We ran DFT-r2SCAN on hexagonal AcPtP in P6_3/mmc and found that its volume is 22.8 Å³ per atom.
When cubic Rb2UBr6 in Fm-3m is calculated with r2SCAN+U, the mean Bader basin volume (Rb) is 32.3 Å³, the mean Bader basin volume (U) is 19.8 Å³ and the mean Bader basin volume (Br) is 41.9 Å³.